Calculated properties

| crystal | space group | system | experiment | theory | remark | result |
|---|---|---|---|---|---|---|
| ScMnGe | P4/nmm | (001) surface, 13.4 Å slab | - | HSE06 hybrid DFT | - | average DOS within approximately ±0.2 eV of the Fermi level 0.291 states/eV per atom; spin polarisation of the electronic states near the Fermi level -65.17 %; maximum local spin moment 3.827 μ_B |
| NpPd2Si2 | I4/mmm | - | - | DFT-LDA | not the ground state | average DOS within approximately ±0.2 eV of the Fermi level 2.084 states/eV per atom; spin polarisation of the electronic states near the Fermi level 65.79 %; maximum local spin moment 3.338 μ_B |
| rutile MoO2 | P42/mnm | (110) surface, 10.4 Å film | - | DFT (PBEsol) | - | average DOS within approximately ±0.2 eV of the Fermi level 0.429 states/eV per atom |
| La3FeC3 | Cmcm | (001) surface, 8.2 Å slab | - | DFT (PBEsol) | - | average DOS within approximately ±0.2 eV of the Fermi level 0.696 states/eV per atom; spin polarisation of the electronic states near the Fermi level 14.12 %; maximum local spin moment 0.832 μ_B |
| HfFe6Sn6 | P6/mmm | (10-11) surface, 4.1 Å slab | - | r2SCAN meta-GGA | not the ground state | average DOS within approximately ±0.2 eV of the Fermi level 0.389 states/eV per atom; spin polarisation of the electronic states near the Fermi level -5.10 %; maximum local spin moment 2.994 μ_B |
| LaTaSi3 | P63/mmc | (11-20) surface, 9.3 Å slab | - | HSEsol+SOC | - | average DOS within approximately ±0.2 eV of the Fermi level 0.491 states/eV per atom |
| Sc5In4Ga | P4/mmm | (110) surface, 9.0 Å slab | - | DFT-LDA | - | average DOS within approximately ±0.2 eV of the Fermi level 1.006 states/eV per atom |
| LaCo2SiP | I4mm | (100) surface, 5.9 Å slab | - | r2SCAN meta-GGA | - | average DOS within approximately ±0.2 eV of the Fermi level 0.546 states/eV per atom; spin polarisation of the electronic states near the Fermi level -2.72 %; maximum local spin moment 0.485 μ_B |
| VSe5 | Cmcm | sheet, 2 layers | - | MS-B86bl | doubtful: the k-mesh, or the interpolation on it, may be too coarse | average DOS within approximately ±0.2 eV of the Fermi level 0.091 states/eV per atom |
| V3Fe2 | P4/mmm | - | - | r²SCAN+rVV10 | doubtful | average DOS within approximately ±0.2 eV of the Fermi level 0.789 states/eV per atom; spin polarisation of the electronic states near the Fermi level 20.68 %; maximum local spin moment 2.526 μ_B |
| AgIn4 | I4/m | (100) surface, 6.9 Å slab | - | WC | doubtful | average DOS within approximately ±0.2 eV of the Fermi level 0.479 states/eV per atom |
| VCoNi2Si5 | Imm2 | - | - | DFT (PBEsol) | doubtful: the average over energy may be far from the value at the Fermi level itself, and can even change the other way | average DOS within approximately ±0.2 eV of the Fermi level 0.364 states/eV per atom |
| Mg3Si2 | P43212 | (100) surface, 10.4 Å slab | - | MS-PBEl | - | average DOS within approximately ±0.2 eV of the Fermi level 0.213 states/eV per atom |
| full-Heusler Co2MnGa | - | - | ordered moment 3 μB (L21, for Mn) | vdW-DF-cx | - | average DOS within approximately ±0.2 eV of the Fermi level 0.551 states/eV per atom; ⟨vF⟩ 1.887 10⁵ m/s; spin polarisation of the electronic states near the Fermi level 77.97 %; maximum local spin moment 2.556 μ_B |
| Pt7Cu5 | C2/m | (010) surface, 8.1 Å slab | - | DFT (PBEsol) | - | average DOS within approximately ±0.2 eV of the Fermi level 1.203 states/eV per atom |
| ScZrRuFe | F-43m | - | - | vdW-DF-cx | - | average DOS within approximately ±0.2 eV of the Fermi level 0.721 states/eV per atom; ⟨vF⟩ 4.142 10⁵ m/s |
| SrMg2Zn2 | I4/mmm | (100) surface, 11.0 Å slab | - | r²SCAN+rVV10 | - | average DOS within approximately ±0.2 eV of the Fermi level 0.556 states/eV per atom |
| Ta5Rh | P4/mmm | (110) surface, 9.2 Å film | - | r2SCAN meta-GGA | - | average DOS within approximately ±0.2 eV of the Fermi level 0.941 states/eV per atom |
| Y6SbTe3S2 | C2/m | (010) surface, 6.2 Å film | - | DFT (PBEsol) | - | average DOS within approximately ±0.2 eV of the Fermi level 0.569 states/eV per atom |
| Mn3Pt | Pm-3m | (311) surface, 6.5 Å slab | - | DFT (PBEsol) | doubtful | average DOS within approximately ±0.2 eV of the Fermi level 1.131 states/eV per atom; spin polarisation of the electronic states near the Fermi level -10.09 %; maximum local spin moment 3.710 μ_B |
| Sc3CuZn3Si2 | P-62m | (10-10) surface, 5.5 Å slab | - | r2SCAN meta-GGA | - | average DOS within approximately ±0.2 eV of the Fermi level 0.564 states/eV per atom |
| CaPd4Sn2 | I4/mcm | (101) surface, 8.7 Å slab | - | r2SCAN meta-GGA | - | average DOS within approximately ±0.2 eV of the Fermi level 0.412 states/eV per atom |
| AgAl | P4/nmm | (100) surface, 5.7 Å slab | - | r²SCAN+D3(BJ)+SOC | - | average DOS within approximately ±0.2 eV of the Fermi level 0.363 states/eV per atom |
| TiRh2 | Cmmm | - | - | r2SCAN meta-GGA | - | average DOS within approximately ±0.2 eV of the Fermi level 0.650 states/eV per atom |
| WMo6 | I4/mmm | (101) surface, 9.3 Å film | - | HSE06 hybrid DFT | - | average DOS within approximately ±0.2 eV of the Fermi level 0.594 states/eV per atom |
| Mn3FeNi2 | P4/mmm | (110) surface, 4.0 Å slab | - | LDA+SOC | - | average DOS within approximately ±0.2 eV of the Fermi level 1.014 states/eV per atom; maximum local spin moment 3.520 μ_B; maximum absolute site-resolved orbital moment m_orb 0.048 μ_B |
| MoFe2Pt3 | P4/mmm | - | - | r²SCAN-L | - | average DOS within approximately ±0.2 eV of the Fermi level 0.617 states/eV per atom; spin polarisation of the electronic states near the Fermi level -21.18 %; maximum local spin moment 3.041 μ_B |
| Nb4Mo3Cr | P4/mmm | (110) surface, 4.5 Å slab | - | r2SCAN meta-GGA | - | average DOS within approximately ±0.2 eV of the Fermi level 0.991 states/eV per atom; spin polarisation of the electronic states near the Fermi level 4.67 %; maximum local spin moment 2.585 μ_B |
| dinickel silicide (Ni2Si) | P4/nmm | (100) surface, 15.3 Å slab | - | DFT-LDA | - | average DOS within approximately ±0.2 eV of the Fermi level 0.304 states/eV per atom |
| Nb2Ti3C5 | C2/m | (110) surface, 8.7 Å slab | - | r²SCAN+D3(BJ)-ATM | - | average DOS within approximately ±0.2 eV of the Fermi level 0.311 states/eV per atom |
| Zr3NbS8 | R-3m | 2D form, 1L | - | HSE12s | - | average DOS within approximately ±0.2 eV of the Fermi level 0.394 states/eV per atom |
| TaWS2Se2 | Cm | - | - | r²SCAN+D3(BJ) | - | average DOS within approximately ±0.2 eV of the Fermi level 0.413 states/eV per atom |